Simulation summary

crystal & space group & case & method & formation energy from the elements [eV atom⁻¹] & measured \\
\hline
MnBa₂O₃ & Pnma & - & r2SCAN+U & -2.6 & - \\
SnMgSe₃ & R3̄ & - & r2SCAN+rVV10 & -0.8 & - \\
IrSnBr₅ & Pnma & without spin polarization & r2SCAN & -0.6 & - \\
Mo₂KSbSe & P6̄m2 & - & r2SCAN+rVV10 & -0.5 & - \\
RhP2O6 & C2/c & - & r2SCAN & -1.9 & - \\
PtHf₆C₄Cl₃ & C2/m & - & r2SCAN & -1.3 & - \\
LiBeSnPN4 & I-4 & - & r2SCAN & -0.7 & - \\
IrGaO₃ & R3̄ & - & r2SCAN & -1.2 & - \\
ZrPbCa₂O₆ & P2₁/c & - & r2SCAN & -2.8 & - \\
Bi₂Pd₁₅Ca₃ & P4/mmm & - & r2SCAN & -0.4 & - \\
MoNbIrO₆ & P4₂nm & - & r2SCAN+rVV10 & -2.0 & - \\
Ti₂PTe₂ & P3̄m1 & - & r2SCAN+rVV10 & -1.0 & - \\
Co & Fm-3m & no spin & r2SCAN & 0.5 & Co (face-centered cubic, Fm-3m): formation enthalpy 0.11 kcal/mol (298 K, relative to hexagonal Co) \\
Sn2Te5 & C2/m & - & r2SCAN+rVV10 & -0.1 & - \\
Ge₄Se₇F₂ & C2 & - & HSE06+D3 & -0.7 & - \\
BaTe (barium monotelluride) & Cmcm & - & HSE06+D3 & -2.0 & BaTe (Fm-3m): formation enthalpy -269.6 kJ/mol \\
Al₃YN₄ & Pmc2₁ & - & r2SCAN & -1.6 & - \\
Be₃Ir₅Si₂ & P2₁2₁2₁ & - & r2SCAN & -0.6 & - \\
Ni₂MgBaLi₃K₅As₄S₄ & P1̄ & - & r2SCAN & -1.1 & - \\
Zn₂Pt₁₇Mg₃₀ & P4̄m2 & - & r2SCAN & -0.7 & - \\
Sc₁₆Zn₇RaO₃₂ & Cm & - & r2SCANh & -3.2 & - \\
Pt₁₁Mg₅Ge₂ & P4/mmm & - & r2SCAN & -0.7 & - \\
Heusler Pd2MnGe & Fm-3m & - & r2SCAN & -0.4 & - \\
CrLiTe₂ & P3̄m1 & - & r2SCAN & -0.8 & - \\